Calculated properties

InAl₂N₃ [P3̄m1, No. 164] (at 9 GPa) was studied in RS-DDH, where its calculated minimum direct band gap equals 4.582 eV.
Within WC, MgAu₂Se₄ [I4₁/a, No. 88] (remark: doubtful: the gap is so narrow that the bands may be crossed or inverted) is found to have a calculated band gap E_g of 0.07 eV.
Within HSE06, Be₂AsN₃ [Cmc2₁, No. 36] (at 10 GPa) is found to have a calculated minimum direct band gap of 5.540 eV.
Within rev-vdW-DF2, indium monotelluride (InTe) [Fmm2, No. 42] is found to have a formation energy from the elements of -0.29 eV/atom. Experiment gives InTe (I4/mcm) a formation enthalpy of -17.2 kcal/mol (298 K).
Within r2SCAN+D3(BJ), ZrS3 [P21/m] (-3% uniaxial strain along [010]) is found to have an average volume per atom of 20.5 Å3/atom.
Within r2SCAN, Mg₂Nb₂Ti [I4/mmm, No. 139] (remark: without LO-TO splitting) is found to have a maximum zone-center phonon frequency (no LO-TO splitting) of 252 1/cm.
IrNiCuAl [F4̄3m, No. 216] was studied in PBEsol (remark: without LO-TO splitting), where its maximum zone-center phonon frequency (no LO-TO splitting) equals 324 1/cm.
AgRhSe2 [R3m] was studied in r2SCAN, where its volumetric mass density equals 7.803 g/cm3, its mean distance to the closest neighbouring atom equals 2.602 Å, its a equals 3.707 Å, its c-axis length equals 19.78 Å and its average distance from the Ag site to its 16 nearest neighbors equals 3.433 Å.
LaPd4Zn2 [I4/mmm] was studied in r2SCAN, where its room-temperature resistivity equals 13.3 μΩ-cm.
chalcopyrite zinc silicon nitride (+1% biaxial strain in the (110) plane) was studied in r2SCAN, where its calculated band gap E_g equals 3.65 eV.
Within r2SCAN, CsMgAuSe₂ [P2/c, No. 13] is found to have an average distance from the Cs site to its 12 nearest neighbors of 3.929 Å.
Sr₂Al₂Si₂P₅N [P1, No. 1] was studied in r2SCAN, where its formation energy from the elements equals -0.82 eV/atom.